Calculations on hexagonal Ga1 La3 Mn1 S7 (space group P63) with r²SCAN (remark: not the ground state) yield a unit-cell edge length a of 10.24 Å and a length of lattice vector c of 6.121 Å. Experiment gives it a = 10.22, c = 6.07 Å. Calculations on Ca2Pt3PdAl4 (space group P-4m2) with r²SCAN yield a unit-cell edge length a of 4.303 Å and a length of lattice vector c of 10.11 Å.